{"compound": "hexagonal gadolinium indate", "system": "temperature: 400", "method": "DFT (r2SCAN)", "r2SCAN BTE 4ph share of heat-carrying phonon scattering at T = 400 K [%]": 4.6, "phonon mean free path at which the normalized cumulative κL reaches 0.5 (BTE with r2SCAN, T = 400 K) [nm]": 97.6}